Computed values

ordered In0.125Al0.875N (Cm), Sr_Al center, atomically ordered alloy, substitution at the 2a Wyckoff site, 4 neighbouring N atoms, average site–N distance 1.91 Å
functional: HSE06
remark: not checked against measurements
highest stable charge: 1 e
lowest stable charge: -1 e

amorphous gallium-zinc oxide (1:2 Ga:Zn), Ga atom (bonded to 4 O; 3.09 Å from the defect) at an O vacancy with one H 4.0 Å away (charge -1; as H on metal; the missing O was bonded to 1 Ga and 2 Zn; the metals nearest to the vacant site are Zn at 1.4 Å, Zn at 1.7 Å, Ga at 2.1 Å, Ga at 3.1 Å and Zn at 3.2 Å)
functional: r2SCAN
remark: not checked against measurements; a learned potential made the glass; metals trap two of the electrons, and in HSE06 such forms are almost never as stable as charge +1; without the cell's charged background, about 0.2 eV higher per unit of positive charge; with the core hole its sign may differ
initial-state Ga 1s binding-energy shift (relative to its element's mean in the defect-free film): -0.15 eV
initial-state Ga 1s binding-energy shift (relative to the same atom without the defect): 0.05 eV

Re (P63/mmc), freestanding 1.34-nm-thick (0001)-oriented thin film, 6-atomic-layer-thick film
functional: r2SCAN
remark: not checked against measurements
excess energy over the bulk crystal (0 K): 0.375 eV/atom
excess energy per nominal surface area (0 K): 2.73 J/m²

single interstitial Ta atom in a-Si2N2O, net charge +2, Fermi energy at midgap, cell average over ground-state sites
functional: HSE06 on r²SCAN geometries
remark: not checked against measurements; a learned potential made the glass; the guest binds to a flaw of the glass in some cells
solution energy (against a free Ta atom): -4.78 eV

amorphous indium-gallium oxide (1:1 In:Ga), In atom (neighbours O at 2.02, 2.05, 2.09 and 2.18 Å; nearest metal Ga at 3.10 Å; 2.2 Å from the defect) at an O vacancy with one H 3.1 Å away (charge 0; as H on metal; the missing O was bonded to 1 In and 2 Ga; the metals nearest to the vacant site are Ga at 1.9 Å, Ga at 2.2 Å, In at 2.2 Å, Ga at 2.6 Å and Ga at 3.5 Å)
functional: HSE06 on r²SCAN geometries
remark: a learned potential made the glass; it may ionize in a larger cell; this form is never the stable one in HSE06
net s spin on the atom (in its PAW sphere): 0.020 electrons
net p spin on the atom (in its PAW sphere): 0.015 electrons
net d spin on the atom (in its PAW sphere): 0.007 electrons

an O vacancy near the interface of monoclinic ZrO2(001) on amorphous SiO2, 3.5 Å into the monoclinic ZrO2 from interface 2, at a site bonded to 3 Zr, Fermi level at the VBM of monoclinic ZrO2, against O2 molecules
functional: HISS
remark: one site in one model; not checked against measurements
formation energy (charge 0): 6.65 eV

oxygen interstitial defect in amorphous In-Ga-Zn oxide of metal composition In:Ga:Zn = 4:1:1, at a site where it rests at charge 0 as a peroxide ion, with O bonded to Zn at 2.08 Å, In at 2.16 Å, and O bonded to In at 2.18 Å, In at 2.31 Å, Zn at 2.36 Å
functional: r2SCAN
remark: a learned potential made the glass; not checked against measurements, and a related check on crystals missed; the RPA puts such levels lower in energy; one site in one model
transition level below conduction band (0/-2): 0.48 eV

phosphosilicate glass (P/Si molar ratio 0.125, simulated as Si32P4O74), reaction P=O + H2 → P(H)-OH of one molecule with one P=O bond, at one 1.45 Å bond picked as typical, with the attacked P bonded to O at 1.45, O at 1.57, O at 1.58 and O at 1.58 Å, and the double bond's O to 1 P, with the molecule beside it, before it reacts
functional: r²SCAN+rVV10
remark: the glass is a bond-switching model
Bader charge of the attacked P: 3.74 e
Bader charge of the double bond's O: -1.45 e
Bader charge of the molecule's attacking H: 0.03 e
Bader charge of the transferred H: -0.03 e